Computed values

iridium monosilicide (space group Pnma, #62), interstitial Br, Br kicks out one Si and occupies its site, Br2 partial pressure of 1 bar, neglecting compound formation by r2SCAN (remark: not checked against measurements; the lowest interstitial has a host atom off its site, which may take a high barrier to reach; the small cell strains the interstitial, raising its energy) → common logarithm of the equilibrium Br-to-host atom ratio in solid solution at 100 °C -83.5, common logarithm of the equilibrium Br-to-host atom ratio in solid solution at 400 °C -48.1, common logarithm of the equilibrium Br-to-host atom ratio in solid solution at 800 °C -31.7
Ru2Al3 (space group I4/mmm, #139), interstitial Br, P_HBr = P_H2 = 1 bar, solid solution only, compounds not considered by RPBE on rescaled r²SCAN geometries (remark: not checked against measurements; the small cell strains the interstitial, raising its energy) → common logarithm of the equilibrium Br-to-host atom ratio in solid solution at 100 °C -96.6, common logarithm of the equilibrium Br-to-host atom ratio in solid solution at 400 °C -56.2, common logarithm of the equilibrium Br-to-host atom ratio in solid solution at 800 °C -37.4
trimolybdenum silicide (space group Pm-3n, #223), interstitial Br, at 1 bar Br2, assuming no compound formation by RPBE on rescaled r²SCAN geometries (remark: not checked against measurements; the small cell strains the interstitial, raising its energy) → common logarithm of the equilibrium Br-to-host atom ratio in solid solution at 100 °C -137.4, common logarithm of the equilibrium Br-to-host atom ratio in solid solution at 400 °C -78.3, common logarithm of the equilibrium Br-to-host atom ratio in solid solution at 800 °C -50.9